DFT results

With rev-vdW-DF2, we obtain for the Ag adatom defect in free-standing monolayer MoS2 (2H phase) (remark: not checked against measurements) a formation enthalpy of the neutral defect with respect to fcc Ag of 2.04 eV.